Q: What does r2SCAN give for Bi₂NiV₆ [P6̄2m, #189] (on the lattice of Ti6NiBi2) (remark: doubtful)?
A: The total magnetic moment per atom is 0.04 Bohr magnetons per atom.

Q: What does v2-sregTM give for ZnEuSbF [P4/nmm, #129] (+2.25% shear strain between [001] and [100])?
A: The total magnetic moment per atom is 1.74 Bohr magnetons per atom.